Mg4Zn2S4TeSe in Cm by LDA (remark: doubtful: it includes the strain energy of another functional's geometry) → alloy formation enthalpy from the Cmc21 parent compounds Mg$_{2}$ZnS$_{2}$Se and Mg$_{2}$ZnS$_{2}$Te 4.379 meV atom⁻¹